First-principles data

TmAu(110)/Y3Al5O12(110) was studied in r2SCAN+rVV10, where its dipole-induced potential shift at the interface equals 1.27 eV.
I41md TaP(001) on P42/mmc PtS(101) was studied in r2SCAN+rVV10, where its dipole-induced potential shift at the interface equals -0.64 eV.